CdNbPt2 (P4/mmm) by DFT-LDA => density of states within about 0.2 eV of the Fermi level 0.393 states/eV per atom, shear modulus (Hill average) 87.58 GPa, Young's modulus (Hill average) 231.1 GPa, elastic constant C11 363.2 GPa, elastic constant C12 111.8 GPa, elastic constant C13 165.2 GPa
Ga2BP3 (No. 156), uniaxially strained by +2.4% along [0001], zero transverse strain by GGA-PBEsol => energy relative to the unstrained cell 6.779 meV/atom, uniaxial stress, positive in tension 5.453 GPa
Ag2CuTaTe4 (No. 111) by r²SCAN => lowest optical phonon at the zone centre (negative if imaginary) 39.38 cm⁻¹, mean lattice thermal conductivity at 300 K 2.748 W/(m K), lattice thermal conductivity across the c axis at 300 K 2.465 W/(m K), lattice thermal conductivity along the c axis at 300 K 3.312 W/(m K), mean lattice thermal conductivity at 300 K with a single isotope of each element 2.761 W/(m K)
Nb4N3 (Cmmm) by PET-OMAD-S (machine-learned potential) => lowest optical phonon at the zone centre (negative if imaginary) 145.8 cm⁻¹
NbPtS3Se (No. 6) by SCAN+rVV10 => density of states within about 0.4 eV of the Fermi level 0.325 states/eV per atom
TaRu3Ga2 (No. 123) by HISS (remark: doubtful) => density of states within about 0.2 eV of the Fermi level 0.217 states/eV per atom
YZrCd2 (No. 123) by vdW-DF => density of states within about 0.4 eV of the Fermi level 0.969 states/eV per atom
L12 ZrPt3 (No. 221), -0.75% (001) biaxial strain by r²SCAN => density of states within about 0.2 eV of the Fermi level 0.144 states/eV per atom, energy relative to the unstrained cell 2.150 meV/atom, mean in-plane stress, positive in tension -2.867 GPa